First-principles data

HSE predicts that a (001)-cut slab of TiPSe (thickness ≈ 12 Å, indices referred to the ordered cell, Te substituted for the outermost Se) has a density of electronic states g(E) within roughly 0.2 eV on either side of the Fermi level of 0.219 states/eV per atom.
HSE12s gives the rhombohedral NiB4 (11-20) surface [#166] (slab thickness = 10.1 Å) a density of electronic states g(E) within roughly 0.2 eV on either side of the Fermi level of 0.149 states/eV per atom.
DFT-LDA predicts that the (110) surface of FeCo4Al3 [P4/mmm] (10.0 Å film) has a density of electronic states g(E) within roughly 0.2 eV on either side of the Fermi level of 0.635 states/eV per atom, a spin polarization near the Fermi level of -13.12 % and a maximum local spin moment of 2.845 μB.
GGA-PBEsol gives tetragonal Ni2RhIr [#119] a density of electronic states g(E) within roughly 0.2 eV on either side of the Fermi level of 1.283 states/eV per atom, a mean carrier speed at the Fermi energy of 2.993 10⁵ m/s, an arithmetic mean of the Voigt and Reuss shear moduli of 135.8 GPa, a Hill-averaged Young's modulus of 352.5 GPa, a c11 of 400.7 GPa and a c12 of 242.8 GPa.
HISS predicts that the (100) surface of SrFeCoSi2 [I-4m2] (7.9 Å film) has a density of electronic states g(E) within roughly 0.2 eV on either side of the Fermi level of 0.169 states/eV per atom, a spin polarization near the Fermi level of 99.75 % and a maximum local spin moment of 2.501 μB.
MVS predicts that the hexagonal Zn2Sr (10-11) surface [#191] (slab thickness = 14.2 Å) has a density of electronic states g(E) within roughly 0.2 eV on either side of the Fermi level of 0.806 states/eV per atom.
r²SCAN predicts that the body-centered cubic vanadium metal (111) surface (slab thickness = 3.4 Å) has a density of electronic states g(E) within roughly 0.2 eV on either side of the Fermi level of 0.926 states/eV per atom.
HSE gives the tetragonal In2Ti5Sb (100) surface [#139] (slab thickness = 8.3 Å) a density of electronic states g(E) within roughly 0.2 eV on either side of the Fermi level of 0.575 states/eV per atom.
GGA-PBEsol gives tetragonal SnZnAu2Sr [#119] a density of electronic states g(E) within roughly 0.2 eV on either side of the Fermi level of 0.502 states/eV per atom, an arithmetic mean of the Voigt and Reuss shear moduli of 16.19 GPa, a Hill-averaged Young's modulus of 45.21 GPa, a c11 of 87.44 GPa, a c12 of 53.25 GPa and a c13 of 74.38 GPa.
MS-B86bl gives a (10-10) film of Fe3Al (about 9 Å thick ({10-10} on the underlying hexagonal axes)) a density of electronic states g(E) within roughly 0.2 eV on either side of the Fermi level of 0.735 states/eV per atom, a spin polarization near the Fermi level of -35.32 % and a maximum local spin moment of 2.522 μB.
HSE predicts that the tetragonal AuZr2Ge2 (100) surface [#127] (slab thickness = 3.4 Å) has a density of electronic states g(E) within roughly 0.2 eV on either side of the Fermi level of 0.594 states/eV per atom.
DFT-LDA predicts that the cubic InAuSb (110) surface [#216] (slab thickness = 9.4 Å) (remark: doubtful) has a density of electronic states g(E) within roughly 0.2 eV on either side of the Fermi level of 0.554 states/eV per atom.
GGA-PBEsol predicts that the tetragonal Co3FeSc4 (100) surface [#139] (slab thickness = 4.3 Å) has a density of electronic states g(E) within roughly 0.2 eV on either side of the Fermi level of 1.179 states/eV per atom, a spin polarization near the Fermi level of -35.41 % and a maximum local spin moment of 1.912 μB.
TM predicts that the rhombohedral Bi2YLa (11-20) surface [#166] (slab thickness = 6.8 Å) has a density of electronic states g(E) within roughly 0.2 eV on either side of the Fermi level of 0.540 states/eV per atom.
MGGAC predicts that orthorhombic Ni3Sr2 [#71] has a density of electronic states g(E) within roughly 0.2 eV on either side of the Fermi level of 0.652 states/eV per atom.
r²SCAN+SOC gives the (110) surface of Ta4NbW [P4/mmm] (6.9 Å film) a density of electronic states g(E) within roughly 0.2 eV on either side of the Fermi level of 1.070 states/eV per atom.
DFT-LDA gives the (100) surface of Fe3Ni2 [Pmna] (8.0 Å film) a density of electronic states g(E) within roughly 0.2 eV on either side of the Fermi level of 1.117 states/eV per atom, a spin polarization near the Fermi level of -64.55 % and a maximum local spin moment of 2.781 μB.
r²SCAN-L predicts that tetragonal PtCo2Rh [#119] has a density of electronic states g(E) within roughly 0.2 eV on either side of the Fermi level of 0.972 states/eV per atom, a mean carrier speed at the Fermi energy of 2.931 10⁵ m/s, a spin polarization near the Fermi level of -48.40 % and a maximum local spin moment of 1.946 μB.
HISS+SOC predicts that a (110)-cut slab of GaInYLa (≈8 Å thick, In → Tl substitution at the outermost In sites) has a density of electronic states g(E) within roughly 0.2 eV on either side of the Fermi level of 0.683 states/eV per atom.
HSE12s gives a (11-20)-cut slab of CoFe6 (~10 Å slab cut parallel to {321} of the cubic parent structure, with Al occupying the outermost Fe sites) a density of electronic states g(E) within roughly 0.2 eV on either side of the Fermi level of 0.350 states/eV per atom, a spin polarization near the Fermi level of -35.22 % and a maximum local spin moment of 3.242 μB.
r²SCAN predicts that the (100) surface of W3Mo [P4/nmm] (6.3 Å film) has a density of electronic states g(E) within roughly 0.2 eV on either side of the Fermi level of 1.113 states/eV per atom.
HISS predicts that the rhombohedral ZrHfCS (11-20) surface [#160] (slab thickness = 10.1 Å) has a density of electronic states g(E) within roughly 0.2 eV on either side of the Fermi level of 0.232 states/eV per atom.
rev-vdW-DF2 gives a (100)-cut slab of RuTi2Si2 (thickness ≈ 9 Å, indices referred to the ordered cell, V substituted for the outermost Ti) a density of electronic states g(E) within roughly 0.2 eV on either side of the Fermi level of 0.825 states/eV per atom.
HSE predicts that the cubic GaNiFeMn (110) surface [#216] (slab thickness = 4.0 Å) has a density of electronic states g(E) within roughly 0.2 eV on either side of the Fermi level of 0.324 states/eV per atom, a spin polarization near the Fermi level of 23.98 % and a maximum local spin moment of 4.265 μB.
HSE predicts that the tetragonal Co2CaSi2N (100) surface [#139] (slab thickness = 3.7 Å) has a density of electronic states g(E) within roughly 0.2 eV on either side of the Fermi level of 0.298 states/eV per atom and a maximum local spin moment of 1.537 μB.
HSE predicts that the tetragonal PdZr2H2 (100) surface [#139] (slab thickness = 7.9 Å) has a density of electronic states g(E) within roughly 0.2 eV on either side of the Fermi level of 0.592 states/eV per atom.
r²SCAN gives the (110) surface of TaWCr2 [Fm-3m] (8.6 Å film) a density of electronic states g(E) within roughly 0.2 eV on either side of the Fermi level of 0.882 states/eV per atom.
r²SCAN predicts that a (10-10) film of Mg2Co3Ga (about 8 Å thick (on the ordered crystal's own axes), with Fe for the outermost Co) has a density of electronic states g(E) within roughly 0.2 eV on either side of the Fermi level of 0.569 states/eV per atom, a spin polarization near the Fermi level of -22.87 % and a maximum local spin moment of 2.829 μB.
GGA-PBEsol gives Co4Ni3 [Immm] a density of electronic states g(E) within roughly 0.2 eV on either side of the Fermi level of 1.056 states/eV per atom, a spin polarization near the Fermi level of -71.15 %, an arithmetic mean of the Voigt and Reuss shear moduli of 118.9 GPa, a Hill-averaged Young's modulus of 305.6 GPa, a maximum local spin moment of 1.705 μB and a polycrystalline Poisson's ratio ν (Hill average) of 0.285.
r²SCAN predicts that the (110) surface of Co4PtNi4 [I4/mmm] (21.2 Å film) (remark: doubtful: the run may have ended in a false, metastable or unconverged electronic or spin state) has a density of electronic states g(E) within roughly 0.2 eV on either side of the Fermi level of 0.832 states/eV per atom and a spin polarization near the Fermi level of -64.20 %.
r²SCAN predicts that a (110) film of Zr3Se (about 8 Å thick, with Sn for the outermost Zr) has a density of electronic states g(E) within roughly 0.2 eV on either side of the Fermi level of 0.477 states/eV per atom.
r²SCAN+rVV10 predicts that the tetragonal V2Ti2ZrN5 (110) surface [#139] (slab thickness = 8.5 Å) has a density of electronic states g(E) within roughly 0.2 eV on either side of the Fermi level of 0.534 states/eV per atom.